DFT-LDA run on ordered W0.5Mo0.5O2 [Cm] finished: hole effective mass (harmonic mean over directions) = 0.421 m_e
DFT (PBEsol) run on SnSi3Ge4 [P-43m], -2% biaxial strain in the (001) plane finished: ρ_calc = 4.594 g cm⁻³, mean nearest-neighbor separation = 2.421 angstrom, minimum first-shell distance around Ge = 2.401 angstrom, distance from Ge to its farthest first-shell neighbor = 2.554 angstrom, (001) out-of-plane strain = 1.613 %